Calculated properties

At the LC-ωPBE-D3(BJ)/SMD//B3LYP-D4 with no outer waters level, the aqueous conversion of [Hf(C4H3O6)(H2O)5]⁺ (dodecahedral, singlet, ligand bound by 1 alcohol O and 2 carboxyl O, protonated at alcohol O) to [Hf(C4H3O6)(H2O)4]⁺ (capped octahedral, singlet, ligand bound by 1 alcohol O and 2 carboxyl O, protonated at alcohol O) (balanced by liquid water; ligand, in any protonation state: L-tartrate) (remark: not checked against measurements) shows a standard Gibbs energy change at 25 °C of -2.0 kJ/mol.